Simulation summary

At the r²SCAN+rVV10 level, a free-standing HfO2 slab (parent phase: non-polar orthorhombic Pbcn, orientation: (001), cation layers: 4) (indices based on a 4.9 × 5.7 × 5.2 Å unit cell, bare surfaces) (remark: not checked against measurements) shows a mean bond length of O bound to 2 cations (at the surface) of 1.96 Å, a mean Bader charge of O bound to 2 cations (at the surface) of -1.26 e, a mean bond length of O bound to 3 cations (at the surface) of 2.13 Å and a mean Bader charge of O bound to 3 cations (at the surface) of -1.36 e.